Calculations on Ni15IrGe4 in #123 with r2SCAN yield a Ni 3d electron count per atom (filled states) of 8.8, a barycentre of the filled part of the Ni 3d band referenced to the Fermi energy of -2.13 eV, an Ir 5d electron count per atom (filled states) of 8.0, a barycentre of the filled part of the Ir 5d band referenced to the Fermi energy of -3.61 eV, a Ge 4s electron count per atom (filled states) of 1.5 and a barycentre of the filled part of the Ge 4s band referenced to the Fermi energy of -9.91 eV.
With r2SCAN+rVV10, we obtain for CdCl2-type anhydrous magnesium chloride a Cl 3p electron count per atom (filled states) of 5.7 and a centroid of the occupied Cl 3p PDOS (E_VBM = 0) of -1.52 eV.
Calculations on LaMgAgIn in #216 with r2SCAN yield a La 5d electron count per atom (filled states) of 2.7, a barycentre of the filled part of the La 5d band referenced to the Fermi energy of -2.16 eV, a La 4f electron count per atom (filled states) of 0.1, a barycentre of the filled part of the La 4f band referenced to the Fermi energy of -1.60 eV, an Ag 4d electron count per atom (filled states) of 9.8 and a barycentre of the filled part of the Ag 4d band referenced to the Fermi energy of -4.98 eV.
With r2SCAN+U, we obtain for MgCo3O(PO4)3 in P-1 a Co 3d electron count per atom (filled states) of 6.8, a centroid of the occupied Co 3d PDOS (E_VBM = 0) of -4.00 eV, a P 3p electron count per atom (filled states) of 1.0, a centroid of the occupied P 3p PDOS (E_VBM = 0) of -5.22 eV, an O 2p electron count per atom (filled states) of 5.1 and a centroid of the occupied O 2p PDOS (E_VBM = 0) of -3.04 eV.
With r2SCAN, we obtain for Zr2Au2Ga3 in #63 a Zr 4d electron count per atom (filled states) of 3.1, a barycentre of the filled part of the Zr 4d band referenced to the Fermi energy of -2.17 eV, an Au 5d electron count per atom (filled states) of 9.6, a barycentre of the filled part of the Au 5d band referenced to the Fermi energy of -5.32 eV, a Ga 4s electron count per atom (filled states) of 1.2 and a barycentre of the filled part of the Ga 4s band referenced to the Fermi energy of -6.88 eV.
With r2SCAN, we obtain for KHf(CO3)(PO4) in P21 a P 3p electron count per atom (filled states) of 1.0, a centroid of the occupied P 3p PDOS (E_VBM = 0) of -5.59 eV, an O 2p electron count per atom (filled states) of 4.9 and a centroid of the occupied O 2p PDOS (E_VBM = 0) of -2.89 eV.
With r2SCAN, we obtain for Li3Mn2NpSe6 in #12 a Mn 3d electron count per atom (filled states) of 5.3, a barycentre of the filled part of the Mn 3d band referenced to the Fermi energy of -3.30 eV, a Np 6d electron count per atom (filled states) of 2.4, a Np 5f electron count per atom (filled states) of 4.0, a barycentre of the filled part of the Np 5f band referenced to the Fermi energy of -1.18 eV and a Se 4p electron count per atom (filled states) of 4.8.
With r2SCAN+rVV10, we obtain for ReSbOF9 in P21/c a Re 5d electron count per atom (filled states) of 3.9, a centroid of the occupied Re 5d PDOS (E_VBM = 0) of -6.14 eV, a Sb 5s electron count per atom (filled states) of 0.6, a centroid of the occupied Sb 5s PDOS (E_VBM = 0) of -10.08 eV, a Sb 5p electron count per atom (filled states) of 0.8 and a centroid of the occupied Sb 5p PDOS (E_VBM = 0) of -6.68 eV.
With r2SCAN, we obtain for Na2DyMoO4(PO4) in #73 an O 2p electron count per atom (filled states) of 4.9 and a centroid of the occupied O 2p PDOS (E_VBM = 0) of -1.85 eV.
Calculations on CaLa2F8 in #12 with r2SCAN yield a La 5d electron count per atom (filled states) of 0.9, a centroid of the occupied La 5d PDOS (E_VBM = 0) of -2.14 eV, a La 4f electron count per atom (filled states) of 0.2, a centroid of the occupied La 4f PDOS (E_VBM = 0) of -1.36 eV, a F 2p electron count per atom (filled states) of 5.6 and a centroid of the occupied F 2p PDOS (E_VBM = 0) of -1.33 eV.
Calculations on BaMgSnTe3 in #11 with r2SCAN+rVV10 yield a Ba 5p electron count per atom (filled states) of 6.0, a centroid of the occupied Ba 5p PDOS (E_VBM = 0) of -13.54 eV, a Sn 5s electron count per atom (filled states) of 1.9, a centroid of the occupied Sn 5s PDOS (E_VBM = 0) of -5.48 eV, a Sn 5p electron count per atom (filled states) of 1.9 and a Te 5s electron count per atom (filled states) of 1.8.
With r2SCAN, we obtain for Sr6TiIr2O12 in #12 a Ti 3d electron count per atom (filled states) of 2.1, a barycentre of the filled part of the Ti 3d band referenced to the Fermi energy of -4.68 eV, an Ir 5d electron count per atom (filled states) of 6.7, a barycentre of the filled part of the Ir 5d band referenced to the Fermi energy of -3.94 eV, an O 2p electron count per atom (filled states) of 5.1 and a barycentre of the filled part of the O 2p band referenced to the Fermi energy of -3.72 eV.
With r2SCAN+rVV10, we obtain for C11H14N2O7S in #4 a N 2p electron count per atom (filled states) of 3.6, a centroid of the occupied N 2p PDOS (E_VBM = 0) of -5.87 eV, a S 3p electron count per atom (filled states) of 1.7 and a centroid of the occupied S 3p PDOS (E_VBM = 0) of -6.80 eV.
With r2SCAN+rVV10, we obtain for W3MoTe4Se4 in #156 a Te 5p electron count per atom (filled states) of 4.1, a centroid of the occupied Te 5p PDOS (E_VBM = 0) of -3.27 eV, a Se 4p electron count per atom (filled states) of 4.3 and a centroid of the occupied Se 4p PDOS (E_VBM = 0) of -4.00 eV.
Calculations on Ti2TaPd3 in #65 with r2SCAN yield a Ti 3d electron count per atom (filled states) of 2.8, a barycentre of the filled part of the Ti 3d band referenced to the Fermi energy of -1.74 eV, a Ta 5d electron count per atom (filled states) of 4.0, a barycentre of the filled part of the Ta 5d band referenced to the Fermi energy of -2.30 eV, a Pd 4d electron count per atom (filled states) of 9.2 and a barycentre of the filled part of the Pd 4d band referenced to the Fermi energy of -3.89 eV.
With r2SCAN, we obtain for LaMgAgGe2 in I-4m2 a Ge 4s electron count per atom (filled states) of 1.5, a barycentre of the filled part of the Ge 4s band referenced to the Fermi energy of -9.03 eV, a Ge 4p electron count per atom (filled states) of 3.3 and a barycentre of the filled part of the Ge 4p band referenced to the Fermi energy of -3.03 eV.
Calculations on ScZr3Ru4 in #47 with r2SCAN yield a Sc 3d electron count per atom (filled states) of 1.8, a barycentre of the filled part of the Sc 3d band referenced to the Fermi energy of -2.12 eV, a Zr 4d electron count per atom (filled states) of 2.9, a barycentre of the filled part of the Zr 4d band referenced to the Fermi energy of -2.66 eV, a Ru 4d electron count per atom (filled states) of 7.4 and a barycentre of the filled part of the Ru 4d band referenced to the Fermi energy of -2.36 eV.
With r2SCAN, we obtain for Y7Fe2Se2 in #44 an Y 4d electron count per atom (filled states) of 2.1, a barycentre of the filled part of the Y 4d band referenced to the Fermi energy of -1.52 eV, a Fe 3d electron count per atom (filled states) of 6.8, a barycentre of the filled part of the Fe 3d band referenced to the Fermi energy of -2.12 eV, a Se 4p electron count per atom (filled states) of 4.7 and a barycentre of the filled part of the Se 4p band referenced to the Fermi energy of -4.52 eV.
With r2SCAN, we obtain for Bi6O8F in R-3 a F 2p electron count per atom (filled states) of 5.6 and a barycentre of the filled part of the F 2p band referenced to the Fermi energy of -5.90 eV.
With r2SCAN, we obtain for NiPdGe in P-62m a Ge 4p electron count per atom (filled states) of 3.0 and a barycentre of the filled part of the Ge 4p band referenced to the Fermi energy of -4.29 eV.
With r2SCAN, we obtain for Ag2Au9Sn in #123 a Sn 5p electron count per atom (filled states) of 2.8 and a barycentre of the filled part of the Sn 5p band referenced to the Fermi energy of -4.30 eV.
Calculations on KMn(CN)3 in P21/c with r2SCAN yield a N 2p electron count per atom (filled states) of 3.8 and a centroid of the occupied N 2p PDOS (E_VBM = 0) of -4.78 eV.
Calculations on Ag6In5Ga in Immm with r2SCAN yield an Ag 4d electron count per atom (filled states) of 9.8, a barycentre of the filled part of the Ag 4d band referenced to the Fermi energy of -5.18 eV, an In 5s electron count per atom (filled states) of 1.2, a barycentre of the filled part of the In 5s band referenced to the Fermi energy of -5.65 eV, an In 5p electron count per atom (filled states) of 2.3 and a barycentre of the filled part of the In 5p band referenced to the Fermi energy of -3.66 eV.
With r2SCAN, we obtain for Mn4GaSe8 in #216 a Mn 3d electron count per atom (filled states) of 5.3, a barycentre of the filled part of the Mn 3d band referenced to the Fermi energy of -3.65 eV, a Ga 4s electron count per atom (filled states) of 1.1, a barycentre of the filled part of the Ga 4s band referenced to the Fermi energy of -8.12 eV, a Ga 4p electron count per atom (filled states) of 1.7 and a Se 4p electron count per atom (filled states) of 4.6.